DFT results

hexagonal WP (No. 187), P_i[0] defect, P-rich limit, 36-atom supercell by GGA-PBE (remark: doubtful: it includes the strain energy of another functional's geometry) → E_f 6.01 eV
trigonal ZrTi5N6 (No. 164), V_N[0] defect (site 2 of 3), supercell of 48 atoms by GGA-PBEsol → average displacement of first-nearest-neighbor atoms away from the defect site 0.074 Å, largest atomic shift in the host crystal 0.075 Å
monoclinic La3LuO6 (No. 8), (010) surface plane, 7.7-Å-thick slab by GGA-PBE → ionization potential 3.98 eV
NbNi3 (Pmmn), (100) surface, 6.3 Å film by r²SCAN → nearest-neighbor distance averaged over all atoms 2.487 Å, film thickness measured between the outermost atomic centers 4.170 Å, min. internuclear distance 2.420 Å